First-principles data

rhombohedral RhS₆Sc₃ (R3̄, No. 148); PET-OMat-S (machine-learned potential); elastic constant C44 55.97 GPa; frequency of the highest optical mode at Γ in the computed cell 348.3 cm-1; VRH Poisson's ratio 0.228; longitudinal acoustic velocity (polycrystalline average) 6.014 km/s; isotropic aggregate V_S 3.571 km/s; Debye temperature (elastic) 434.0 K
rhombohedral AlGaIn₃Sb₅ (R3m, No. 160); DFT (PBEsol); elastic constant C44 20.82 GPa; VRH Poisson's ratio 0.285; Vickers hardness (empirical model) 3.473 GPa; longitudinal acoustic velocity (polycrystalline average) 3.765 km/s; isotropic aggregate V_S 2.063 km/s; Debye temperature (elastic) 215.1 K
tetragonal RhTaZr₂ (P4/mmm, No. 123); PET-OMat-S (machine-learned potential); elastic constant C44 60.96 GPa; VRH Poisson's ratio 0.391; longitudinal acoustic velocity (polycrystalline average) 4.341 km/s; isotropic aggregate V_S 1.840 km/s; Debye temperature (elastic) 231.5 K
trigonal Cu₂InSb₂ (P3̄m1, No. 164); PET-OMat-S (machine-learned potential) (remark: doubtful: it relaxed to a cell whose proportions differ from the given one's by over 8%); elastic constant C44 25.77 GPa; VRH Poisson's ratio 0.372; longitudinal acoustic velocity (polycrystalline average) 3.028 km/s; isotropic aggregate V_S 1.367 km/s; Debye temperature (elastic) 161.9 K